Computed values

Si(110), with one H on each top Si atom, reaction Si-H* + BCl3 → Si-Cl* + BHCl2, 1.25 nm² cell by r2SCAN+rVV10 -> length of the new Si-Cl bond in the product 2.09 Å
hydroxylated α-cristobalite SiO₂(101) surface with a single-silanol density of 4.9 OH/nm², etch step (*O)2(*S)SiF + HCl(g) → (*O)(*S)SiClF + *OH (HCl breaking the Si-O back bond; S in place of one of the site's O neighbours), 1.63 nm² cell by r2SCAN+rVV10 -> length of the new Si-Cl bond in the product 2.04 Å, length of the new O-H bond in the product 0.96 Å
Si0.5Ge0.5(100)-(2×1), with one H on each dimer atom, etch step (*Ge)(*GeH)(*Si)SiH + HCl(g) → (*GeH)(*Si)SiHCl + *GeH (HCl breaking the Si-Ge back bond), at the Si that starts bonded to H at 1.49, Si at 2.36, Ge at 2.40 and Ge at 2.45 Å, whose 2.40 Å bond breaks, 1.22 nm² cell by r2SCAN+rVV10 (remark: one random arrangement of the alloy) -> length of the new Si-Cl bond in the product 2.08 Å, length of the new Ge-H bond in the product 1.53 Å